Calculated properties

crystal	space group	method	average Bader volume of Rb [Å³]	average Bader volume of Cu [Å³]	average Bader volume of Cr [Å³]	average Bader volume of F [Å³]
RbCuCrF6	C2	r²SCAN+U	29.4	8.7	7.4	14.6